Computed values

NiAs-type RhTe | PBEsol + Boltzmann transport (remark: the same calculation in r2SCAN missed its lab check) | electron mean free path at 295 K, as ρλ over the phonon-limited resistivity (along a) 5.13 nm | electron mean free path at 295 K, as ρλ over the phonon-limited resistivity (along c) 3.98 nm | current-weighted electron mean free path at 295 K (along a) 5.27 nm | current-weighted electron mean free path at 295 K (along c) 4.62 nm
Ti2Rh [I4/mmm] | RPBE + Boltzmann transport (remark: the same calculation in r2SCAN missed its lab check) | electron mean free path at 295 K, as ρλ over the phonon-limited resistivity (along a) 13.8 nm | electron mean free path at 295 K, as ρλ over the phonon-limited resistivity (along c) 12.4 nm | current-weighted electron mean free path at 295 K (along a) 14.4 nm | current-weighted electron mean free path at 295 K (along c) 13.7 nm
ScRh3 [Pm-3m] | r²SCAN + Boltzmann transport (remark: this method missed its lab check) | electron mean free path at 295 K, as ρλ over the phonon-limited resistivity 5.30 nm | current-weighted electron mean free path at 295 K 6.69 nm
B31 RhSi | r²SCAN + Boltzmann transport (remark: this method missed its lab check) | electron mean free path at 295 K, as ρλ over the phonon-limited resistivity (along a) 4.49 nm | electron mean free path at 295 K, as ρλ over the phonon-limited resistivity (along b) 6.56 nm | electron mean free path at 295 K, as ρλ over the phonon-limited resistivity (along c) 4.68 nm | current-weighted electron mean free path at 295 K (along a) 5.35 nm | current-weighted electron mean free path at 295 K (along b) 9.03 nm | current-weighted electron mean free path at 295 K (along c) 4.94 nm
SrAg5 [P6/mmm] | r²SCAN + Boltzmann transport (remark: this method missed its lab check) | electron mean free path at 295 K, as ρλ over the phonon-limited resistivity (along a) 14.8 nm | electron mean free path at 295 K, as ρλ over the phonon-limited resistivity (along c) 17.8 nm | current-weighted electron mean free path at 295 K (along a) 16.5 nm | current-weighted electron mean free path at 295 K (along c) 17.7 nm
NiCuSb2 [P-3m1] | r²SCAN + Boltzmann transport (remark: this method missed its lab check) | electron mean free path at 295 K, as ρλ over the phonon-limited resistivity (along a) 13.0 nm | electron mean free path at 295 K, as ρλ over the phonon-limited resistivity (along c) 11.5 nm | current-weighted electron mean free path at 295 K (along a) 14.0 nm | current-weighted electron mean free path at 295 K (along c) 12.9 nm
bcc W | r²SCAN with spin–orbit coupling + Boltzmann transport | electron mean free path at 295 K, as ρλ over the phonon-limited resistivity 19.1 nm | current-weighted electron mean free path at 295 K 21.2 nm
L21 Ni2TaAl | RPBE + Boltzmann transport (remark: the same calculation in r2SCAN missed its lab check; the lattice has imaginary phonons at 295 K in one or more functionals; the mean free path is too short for Boltzmann transport to be reliable) | electron mean free path at 295 K, as ρλ over the phonon-limited resistivity 1.99 nm | current-weighted electron mean free path at 295 K 2.32 nm
LiRuIn2 [Fm-3m] | r²SCAN + Boltzmann transport (remark: this method missed its lab check) | electron mean free path at 295 K, as ρλ over the phonon-limited resistivity 8.81 nm | current-weighted electron mean free path at 295 K 9.62 nm
cubic Laves phase Al2Lu [Fd-3m] | r²SCAN + Boltzmann transport (remark: this method missed its lab check) | electron mean free path at 295 K, as ρλ over the phonon-limited resistivity 6.86 nm | current-weighted electron mean free path at 295 K 8.06 nm
C40 TaSi2 [P6222] | PBEsol + Boltzmann transport (remark: the same calculation in r2SCAN missed its lab check) | electron mean free path at 295 K, as ρλ over the phonon-limited resistivity (along a) 4.77 nm | electron mean free path at 295 K, as ρλ over the phonon-limited resistivity (along c) 8.89 nm | current-weighted electron mean free path at 295 K (along a) 5.65 nm | current-weighted electron mean free path at 295 K (along c) 12.0 nm
ordered Mg0.5Zn0.5Ag [Fm-3m] | RPBE + Boltzmann transport (remark: the same calculation in r2SCAN missed its lab check) | electron mean free path at 295 K, as ρλ over the phonon-limited resistivity 16.1 nm | current-weighted electron mean free path at 295 K 16.8 nm
γ-TiCu [P4/nmm] | r²SCAN + Boltzmann transport (remark: this method missed its lab check) | electron mean free path at 295 K, as ρλ over the phonon-limited resistivity (along a) 6.01 nm | electron mean free path at 295 K, as ρλ over the phonon-limited resistivity (along c) 6.24 nm | current-weighted electron mean free path at 295 K (along a) 6.38 nm | current-weighted electron mean free path at 295 K (along c) 6.29 nm
SrPd5 [P6/mmm] | r²SCAN with spin–orbit coupling + Boltzmann transport (remark: the same calculation in r2SCAN missed its lab check) | electron mean free path at 295 K, as ρλ over the phonon-limited resistivity (along a) 5.60 nm | electron mean free path at 295 K, as ρλ over the phonon-limited resistivity (along c) 4.15 nm | current-weighted electron mean free path at 295 K (along a) 6.98 nm | current-weighted electron mean free path at 295 K (along c) 4.79 nm
Ta2Be [I4/mcm] | r²SCAN with spin–orbit coupling + Boltzmann transport (remark: the same calculation in r2SCAN missed its lab check; the mean free path is too short for Boltzmann transport to be reliable) | electron mean free path at 295 K, as ρλ over the phonon-limited resistivity (along a) 3.58 nm | electron mean free path at 295 K, as ρλ over the phonon-limited resistivity (along c) 3.77 nm | current-weighted electron mean free path at 295 K (along a) 3.94 nm | current-weighted electron mean free path at 295 K (along c) 4.03 nm
SrNi2Ge [P63/mmc] | r²SCAN with spin–orbit coupling + Boltzmann transport (remark: the same calculation in r2SCAN missed its lab check) | electron mean free path at 295 K, as ρλ over the phonon-limited resistivity (along a) 9.40 nm | electron mean free path at 295 K, as ρλ over the phonon-limited resistivity (along c) 7.72 nm | current-weighted electron mean free path at 295 K (along a) 9.64 nm | current-weighted electron mean free path at 295 K (along c) 9.96 nm